Cs₂ZnSnTe₃Se (Cm, #8) by GAM → harmonic mean of the directional hole effective masses 0.603 m0, formation energy referenced to the I4̄2m phases of Cs₂ZnSnTe₄ and Cs₂ZnSnSe₄ 7.332 meV atom⁻¹
sodium trifluorocuprate (Pnma, #62) by r²SCAN+D4 (remark: doubtful) → harmonic mean of the directional hole effective masses 7.120 m0
LiCuHPS₄ (P1, #1) by SG4 (remark: doubtful) → harmonic mean of the directional hole effective masses 1.327 m0
Sn₄PtS₃Se₇ (Cm, #8) by HSE06 (remark: doubtful: differences from other cells or methods may come from unequal k-meshes, smearings or other settings) → harmonic mean of the directional hole effective masses 0.607 m0
Al₂PN (Cm, #8) by r2SCAN (remark: doubtful) → harmonic mean of the directional hole effective masses 0.704 m0
SiBiTe₃ (R3̄, #148) by r²SCAN+D3(BJ) → harmonic mean of the directional hole effective masses 0.609 m0
PbSn₄S₅ (I4, #79) by MS1 → harmonic mean of the directional hole effective masses 0.362 m0
Ba₂Zn₂PBiO (P1, #1) by r2SCAN → harmonic mean of the directional hole effective masses 0.214 m0
Sr2MnTeO6 (I4/m) by r2SCAN (remark: not the ground state; doubtful) → harmonic mean of the directional hole effective masses 1.005 m0
Rb₄Cd₄O₂SeS₃ (P1, #1) by PBEsol → harmonic mean of the directional hole effective masses 0.673 m0, formation energy referenced to the C2/m phases of Rb₂Cd₂OSe₂ and Rb₂Cd₂OS₂ 1.638 meV atom⁻¹
yttrium(III) bromide (R3̄, #148) by r²SCAN+D3(BJ) → harmonic mean of the directional hole effective masses 1.155 m0
LiAgCuPS₄ (Aem2, #39) by PBEsol (remark: doubtful) → harmonic mean of the directional hole effective masses 0.747 m0